First-principles data

Crystal  Symmetry  Case  Theory  Result
Al2Ga2NP3  Pm  under +3% shear between [010] and [001]  PBE  energy relative to the unstrained structure 2.380 meV/atom; shear stress component 1.418 GPa
In6PAs4Sb  P3m1  +2.4% uniaxial strain parallel to [0001]  PBE  energy relative to the unstrained structure 4.142 meV/atom; uniaxial stress (+ tensile, − compressive) 1.918 GPa